Simulation summary

We ran transition-state theory on HSE06-D3(BJ)//r2SCAN+rVV10 on the reaction Ru(tmm)(CO)3 → Ru(tmm)(CO)2* + CO (Ru(tmm)(CO)3 = tricarbonyl(trimethylenemethane)ruthenium) at a full inhibitor layer of 3-hexyne (bound by hexyne + H* → C6H11*; 2.7 per nm²), less one molecule per cell, on amorphous MoO₃ with 4.1 × 10¹⁴ OH/cm² (model of Mo native oxide) (surface cell area 1.46 nm², p = 10 Pa) (remark: not checked against measurements; an unconfirmed saddle; one patch of a glass that a learned potential made; with estimated vibrations) and found that its log10(net TOF / s⁻¹) at 150 °C, without competing reactions is -15.5, its log10(net TOF / s⁻¹) at 250 °C, without competing reactions is -12.6 and its log10(net TOF / s⁻¹) at 350 °C, without competing reactions is -10.6.
We ran transition-state theory on r2SCAN+rVV10 on the reaction [O]* + Mo(CO)6 → [O]Mo(CO)5* + CO at a full inhibitor layer of butanoic acid (bound by nPrCOOH → C4H7O* + O* + ½ H2; 3.9 per nm²), less one molecule per cell, on clean (110) surface of molybdenum (surface cell area 1.54 nm², p = 10 Pa) (remark: not checked against measurements; from a constrained structure, not a true saddle; other bonds change too; with estimated vibrations) and found that its log10(net TOF / s⁻¹) at 150 °C, without competing reactions is -3.0, its log10(net TOF / s⁻¹) at 250 °C, without competing reactions is -3.1 and its log10(net TOF / s⁻¹) at 350 °C, without competing reactions is -3.2.
We ran transition-state theory on rev-vdW-DF2//r2SCAN+rVV10 on the reaction O-[C4H12NSi]* + Hf(OiPr)4 → O-Hf(OiPr)3* + [C4H12NSi]OiPr (Hf(OiPr)4 = tetraisopropoxohafnium) at a full inhibitor layer of bis(dimethylamino)dimethylsilane (bound by SiMe2(NMe2)2 + H* → SiC4H12N* + C2H7N; 2.1 per nm²), less one molecule per cell, on amorphous SiO₂ with 4.1×10¹⁴ OH/cm² (surface cell area 1.45 nm², p = 10 Pa) (remark: not checked against measurements; an unconfirmed saddle; crowded by its periodic images; one patch of a glass that a learned potential made; the reference layer relaxed to a lower form; the slab has a lower form; with estimated vibrations) and found that its log10(net TOF / s⁻¹) at 150 °C, without competing reactions is -13.3, its log10(net TOF / s⁻¹) at 250 °C, without competing reactions is -11.6 and its log10(net TOF / s⁻¹) at 350 °C, without competing reactions is -10.5.
We ran transition-state theory on optB88-vdW//r2SCAN+rVV10 on the reaction Ru(EtCp)2 → C14H17Ru* + H* (by C-H scission; Ru(EtCp)2 = bis(ethylcyclopentadienyl)ruthenium) at a full inhibitor layer of 3-hexyne (bound by hexyne → C6H9* + ½ H2; 3.4 per nm²) on clean (110) surface of tungsten (surface cell area 1.48 nm², p = 10 Pa) (remark: not checked against measurements; an unconfirmed saddle; assumes that the H is carried off; with estimated vibrations) and found that its log10(net TOF / s⁻¹) at 150 °C, without competing reactions is -13.6, its log10(net TOF / s⁻¹) at 250 °C, without competing reactions is -11.3 and its log10(net TOF / s⁻¹) at 350 °C, without competing reactions is -9.8.
We ran transition-state theory on r2SCAN+rVV10 on the reaction N-[C2H6ClSi]* + Hf(NMe2)4 → N-Hf(NMe2)3* + [C2H6ClSi]NMe2 (Hf(NMe2)4 = tetrakis(dimethylamido)hafnium) at a full inhibitor layer of dichlorodimethylsilane (bound by SiMe2Cl2 + H* → SiC2H6Cl* + HCl; 2.6 per nm²), less one molecule per cell, on a-Si₃N₄ slab terminated by NH₂ (4.3 nm⁻²) and NH (4.3 nm⁻²) (surface cell area 1.16 nm², p = 10 Pa) (remark: not checked against measurements; a higher saddle may lie on the way; an unconfirmed saddle; its edge-sharing tetrahedra may be unusually reactive; one patch of a glass that a learned potential made; the slab has a lower form; with estimated vibrations) and found that its log10(net TOF / s⁻¹) at 150 °C, without competing reactions is -31.3, its log10(net TOF / s⁻¹) at 250 °C, without competing reactions is -26.5 and its log10(net TOF / s⁻¹) at 350 °C, without competing reactions is -23.2.
We ran transition-state theory on rev-vdW-DF2//r2SCAN+rVV10 on the reaction pyridine → C5H5N(H)* (in which the surface's O-H bond parts, with what it took from the surface in brackets) on amorphous WO3 with 4.1 OH per nm² (a model of tungsten's native oxide) (1.46 nm² cell, gas at 10 Pa) (remark: this method missed its lab check on sticking probabilities; no saddle was found; one patch of a glass that a learned potential made; the product can fall back, so it assumes a further step that takes 1 s) and found that its log10(net TOF / s⁻¹) at 150 °C, without competing reactions is 1.5, its log10(net TOF / s⁻¹) at 250 °C, without competing reactions is -1.2, its log10(net TOF / s⁻¹) at 350 °C, without competing reactions is -3.0 and its log10(net TOF / s⁻¹) at 450 °C, without competing reactions is -4.3.
When the reaction aniline → C6H6N* + H* (by C-H scission) on clean (110) surface of copper (surface cell area 1.08 nm², p = 10 Pa) is calculated with transition-state theory on optB88-vdW//r2SCAN+rVV10 (remark: r2SCAN+rVV10 missed its lab check on sticking probabilities; assumes that the H is carried off; with estimated vibrations), the log10(net TOF / s⁻¹) at 150 °C, without competing reactions is -1.8, the log10(net TOF / s⁻¹) at 250 °C, without competing reactions is -1.3, the log10(net TOF / s⁻¹) at 350 °C, without competing reactions is -1.2 and the log10(net TOF / s⁻¹) at 450 °C, without competing reactions is -1.1.
We ran transition-state theory on optB88-vdW//r2SCAN+rVV10 on the reaction [C5HF6O2]* + HfCp(NMe2)3 → NMe2* + [C5HF6O2]Hf(C5H5)(NMe2)2* (HfCp(NMe2)3 = (cyclopentadienyl)tris(dimethylamido)hafnium) at a full inhibitor layer of hexafluoroacetylacetone (enol) (bound by Hhfac → C5HO2F6* + ½ H2; 2.5 per nm²) on clean (0001) surface of ruthenium (surface cell area 1.57 nm², p = 10 Pa) (remark: not checked against measurements; from a constrained structure, not a true saddle; the final products' energy is unknown; with estimated vibrations) and found that its log10(net TOF / s⁻¹) at 150 °C, without competing reactions is -40.7, its log10(net TOF / s⁻¹) at 250 °C, without competing reactions is -34.2 and its log10(net TOF / s⁻¹) at 350 °C, without competing reactions is -29.8.
When the reaction O-H* + Hf(MeCp)2Me2 → O-Hf(MeCp)2Me* + CH4 (Hf(MeCp)2Me2 = dimethylbis(methylcyclopentadienyl)hafnium) at a full inhibitor layer of bis(dimethylamino)dimethylsilane (bound by SiMe2(NMe2)2 + H* → SiC4H12N* + C2H7N; 1.7 per nm²) on amorphous HfO₂ with 6.7×10¹⁴ OH/cm² (surface cell area 1.19 nm², p = 10 Pa) is calculated with transition-state theory on r2SCAN+rVV10 (remark: not checked against measurements; crowded by its periodic images; one patch of a glass that a learned potential made; with estimated vibrations), the log10(net TOF / s⁻¹) at 150 °C, without competing reactions is -15.6, the log10(net TOF / s⁻¹) at 250 °C, without competing reactions is -13.2 and the log10(net TOF / s⁻¹) at 350 °C, without competing reactions is -11.6.
When the reaction O-H* + MoO2Cl2 → O-MoO2Cl* + HCl at a full inhibitor layer of aniline (bound by aniline + OH* → C6H6N* + H2O; 3.9 per nm²), less one molecule per cell, on amorphous Ta₂O₅ with 4.7×10¹⁴ OH/cm² (surface cell area 1.27 nm², p = 10 Pa) is calculated with transition-state theory on r2SCAN+rVV10 (remark: not checked against measurements; one patch of a glass that a learned potential made; the slab has a lower form; with estimated vibrations), the log10(net TOF / s⁻¹) at 250 °C, without competing reactions is -0.5, the log10(net TOF / s⁻¹) at 400 °C, without competing reactions is -0.5 and the log10(net TOF / s⁻¹) at 550 °C, without competing reactions is -0.5.
We ran transition-state theory on HSE06-D3(BJ)//r2SCAN+rVV10 on the reaction [C2H3O2]* + Ru(EtCp)2 → EtCp* + [C2H3O2]Ru(EtCp)* (Ru(EtCp)2 = bis(ethylcyclopentadienyl)ruthenium) at a full inhibitor layer of acetic acid (bound by AcOH + OH* → C2H3O2* + H2O; 5.6 per nm²) on Cu2O(100) with 5.6 bridging OH per nm² (a model of copper's native oxide) (1.43 nm² cell, gas at 10 Pa) (remark: not checked against measurements; a higher saddle may lie on the way; a surface atom is drawn up, over an unknown barrier; no saddle was found; the product can fall back, so it assumes a further step that takes 1 s; the products lie above the transition state; with estimated vibrations) and found that its log10(net TOF / s⁻¹) at 150 °C, without competing reactions is -60.1, its log10(net TOF / s⁻¹) at 250 °C, without competing reactions is -51.2 and its log10(net TOF / s⁻¹) at 350 °C, without competing reactions is -45.2.
When the reaction MoO2Cl2 → MoO2Cl* + Cl* at a full inhibitor layer of butyltrihydroxysilane (bound by Si(nBu)(OH)3 → SiC4H11O3* + ½ H2; 5.6 per nm²) on clean (100) surface of TiN (surface cell area 1.78 nm², p = 10 Pa) is calculated with transition-state theory on optB88-vdW//r2SCAN+rVV10 (remark: not checked against measurements; from a constrained structure, not a true saddle; its electronic state is in doubt; the final products' energy is unknown; with estimated vibrations), the log10(net TOF / s⁻¹) at 250 °C, without competing reactions is -53.4, the log10(net TOF / s⁻¹) at 400 °C, without competing reactions is -42.0 and the log10(net TOF / s⁻¹) at 550 °C, without competing reactions is -34.7.
We ran transition-state theory on HSE06-D3(BJ)//r2SCAN+rVV10 on the reaction [C4H8O]H* + Hf(NMe2)4 → [C4H8O]Hf(NMe2)3* + HNMe2 (Hf(NMe2)4 = tetrakis(dimethylamido)hafnium) at a full inhibitor layer of butanal (bound by butanal + H* → C4H9O*; 3.0 per nm²), less one molecule per cell, on hydroxylated (1̄11) surface of monoclinic ZrO₂, with 4.5 bridging OH groups per nm² (surface cell area 1.33 nm², p = 10 Pa) (remark: not checked against measurements; an unconfirmed saddle; the separated products may be too high; with estimated vibrations) and found that its log10(net TOF / s⁻¹) at 150 °C, without competing reactions is -2.5, its log10(net TOF / s⁻¹) at 250 °C, without competing reactions is -0.1 and its log10(net TOF / s⁻¹) at 350 °C, without competing reactions is -1.3.
When the reaction Ru(EtCp)2 → C14H17Ru* + H* (by C-H scission, and then H2O leaves to the gas; Ru(EtCp)2 = bis(ethylcyclopentadienyl)ruthenium) at a full inhibitor layer of acetylacetone (enol) (bound by Hacac + OH* → C5H7O2* + H2O; 2.8 per nm²), less one molecule per cell, on wurtzite-type CoO(0001) surface with a bridging OH coverage of 5.7 nm⁻² (model of the native oxide of Co) (surface cell area 1.40 nm², p = 10 Pa) is calculated with transition-state theory on HSE06-D3(BJ)//r2SCAN+rVV10 (remark: not checked against measurements; an unconfirmed saddle; with estimated vibrations), the log10(net TOF / s⁻¹) at 150 °C, without competing reactions is -10.6, the log10(net TOF / s⁻¹) at 250 °C, without competing reactions is -8.0 and the log10(net TOF / s⁻¹) at 350 °C, without competing reactions is -6.3.
We ran transition-state theory on r2SCAN+rVV10 on the reaction [C3H4F3S]* + MoCl5 → Cl* + [C3H4F3S]MoCl4 at a full inhibitor layer of CF3C2H4SH (bound by CF3C2H4SH + OH* → C3H4SF3* + H2O; 2.7 per nm²), less one molecule per cell, on amorphous Al₂O₃ with 7.2×10¹⁴ OH/cm² (surface cell area 1.11 nm², p = 10 Pa) (remark: not checked against measurements; from a constrained structure, not a true saddle; one patch of a glass that a learned potential made; the products lie above the transition state; the slab has a lower form; with estimated vibrations) and found that its log10(net TOF / s⁻¹) at 250 °C, without competing reactions is 4.1, its log10(net TOF / s⁻¹) at 400 °C, without competing reactions is 4.1 and its log10(net TOF / s⁻¹) at 550 °C, without competing reactions is 4.0.